DFT results

We ran r2SCAN+rVV10 on the (1 0 5) surface plane of Zn11Sn3Ge4Sb2Te10 (I-4m2) and found that its surface energy is 0.7 J m⁻². We ran r2SCAN on the (001) surface of B19 WIr (Pmma) and found that its surface energy is 2.7 J m⁻². We ran r2SCAN on the (1 0 -1) surface plane of LuSbO4 (P2/c) and found that its surface energy is 1.3 J m⁻². When the (3 2 1) surface plane of CsCl-type caesium auride is calculated with r2SCAN, the surface energy is 0.2 J m⁻². We ran r2SCAN+rVV10 on the (1 0 0) surface plane of mercury cadmium selenide (HgCdSe2) (I-42d) and found that its surface energy is 0.4 J m⁻². When the (130) surface of Ti4O4N (I4/m) is calculated with r2SCAN, the surface energy is 1.4 J m⁻². We ran r2SCAN on the (2 1 0) surface plane of TiRe intermetallic (Pm-3m) and found that its surface energy is 3.0 J m⁻². We ran r2SCAN on the (0001) surface plane of yttrium rhodium antimonide (YRhSb) (P63mc) and found that its surface energy is 1.3 J m⁻². We ran r2SCAN on the (201) surface of MoCo (P4/mmm) and found that its surface energy is 3.1 J m⁻². When the (0 1 0) surface plane of magnesium hafnium selenide (Mg2HfSe4) (Cmmm) is calculated with r2SCAN+rVV10, the surface energy is 0.5 J m⁻². We ran r2SCAN on the (103) surface of CeHSe (I41md) (remark: may be polar) and found that its surface energy is 1.1 J m⁻². When the (0 1 -1) surface plane of LiLa3HfTiO9 (P1) is calculated with r2SCAN, the surface energy is 1.2 J m⁻². We ran r2SCAN on the (0001) surface plane of scandium tantalum nitride (ScTaN2) (P63/mmc) and found that its surface energy is 3.2 J m⁻². When the (11-26) surface plane of iron silicide (Fe9Si) (R-3m) is calculated with r2SCAN, the surface energy is 2.6 J m⁻². We ran PBEsol on the (2 1 1) surface plane of zinc gallium sulfide (Fd-3m) and found that its surface energy is 0.4 J m⁻². We ran r2SCAN+rVV10 on the (110) surface of NO2 (P1) and found that its surface energy is 0.1 J m⁻². When the (3 3 2) surface plane of protactinium nitride (Pa3N4) (I-43d) is calculated with r2SCAN, the surface energy is 1.2 J m⁻². When the (1 0 1) surface plane of gold indium selenide (AuInSe2) (P42/m) is calculated with r2SCAN, the surface energy is 0.3 J m⁻². We ran r2SCAN on the (1 0 0) surface plane of TiNbMn4SnSb (P4/mmm) and found that its surface energy is 1.3 J m⁻². We ran r2SCAN+U on the (10-11) surface of Li2MnSn3O8 (R-3m) and found that its surface energy is 0.7 J m⁻². When the (211) surface of Cs4SrCdTe4 (I222) is calculated with r2SCAN+rVV10, the surface energy is 0.3 J m⁻². When the (1 1 1) surface plane of calcium tin sulfide (Ca2SnS4) (Cmcm) is calculated with r2SCAN+rVV10 (remark: perhaps lowered by a distortion), the surface energy is 0.5 J m⁻². We ran r2SCAN on the (3 3 1) surface plane of cesium silver rhodium chloride (Cs2AgRhCl6) (Fm-3m) (remark: may be polar) and found that its surface energy is 0.3 J m⁻². When the (0001) surface plane of Pb2SbBr (R-3m) is calculated with r2SCAN+rVV10, the surface energy is 0.3 J m⁻². When the (11-20) surface plane of ScZrTa3Os5 intermetallic (R3m) is calculated with r2SCAN, the surface energy is 2.2 J m⁻². We ran r2SCAN on the (1 1 0) surface plane of antifluorite disodium oxide and found that its surface energy is 0.6 J m⁻². When the (1 1 1) surface plane of cubic caesium antimonide is calculated with r2SCAN+rVV10, the surface energy is 0.2 J m⁻². When the (3 2 1) surface plane of Fe4Ir intermetallic (I4/m) is calculated with r2SCAN, the surface energy is 2.8 J m⁻². We ran r2SCAN on the (20-1) surface of monoclinic GeP (C2/m) and found that its surface energy is 0.0 J m⁻². We ran r2SCAN+rVV10 on the (101) surface of NaCdInSb2 (P2/m) and found that its surface energy is 0.4 J m⁻². When the (3 0 1) surface plane of Co4Pd4Zn intermetallic (I4/mmm) is calculated with r2SCAN, the surface energy is 1.6 J m⁻². We ran r2SCAN on the (20-21) surface of Ti2GeN (P63/mmc) and found that its surface energy is 1.6 J m⁻².